Within HSEsol, RbCdSb [P63/mmc] is found to have a calculated smallest direct band-gap energy Eg,dir of 0.72 eV, a calculated density of 4.88 g/cc and an energy relative to competing phases of 15 meV/atom.